First-principles data

- Ba2Th3O8 [P-1]: hybrid DFT (HSE06) computed least direct gap 4.48 eV, density 7.47 g/cm³, energy above competing phases 88 meV/atom
- Ruddlesden-Popper strontium orthostannate [I4/mmm], sodium replacing strontium: r²SCAN, against HSE06's band edges defect's acceptor level, above the valence-band top 1.13 eV, defect's deepest level, from the nearer band edge 1.13 eV
- TiRu3Ga3 [Cmcm]: DFT (r2SCAN) magnetic moment 0.00 μB per atom
- Y3CuSiS7 [P63], (20-21) slab: DFT (r2SCAN) surface energy 0.76 J/m²
- Ir2Sb2TeS [P21]: hybrid DFT (HSE06) computed band gap 0.00 eV
- CuZrTaS5 [Cmc21]: hybrid DFT (HSE06) computed band gap 0.68 eV
- RbHgI3 [P21/c]: r²SCAN+rVV10 bulk modulus 12 GPa
- InGaS3 [Cmc21]: r²SCAN+rVV10 bulk modulus 40 GPa